Compound	Functional	Remark	Defect segregation energy, E_seg, from the IrAl bulk to the boundary (negative for attraction) [eV]
interstitial-mechanism diffusion of F along the Σ5 (310)/[001] symmetric tilt grain boundary of IrAl (CsCl type)	GGA-PBEsol	not checked against measurements	-3.66